DFT results

| formula | space group | system | theory | volume [Å³/atom] |
|---|---|---|---|---|
| GeSi2O6 | C2 | (010) in-plane biaxial strain of +2.4% | rigid-ion Morse (force field) | 14 |
| InAl3O6 | R3 | +2% biaxial strain in the (0001) plane | DFT (LDA) | 10 |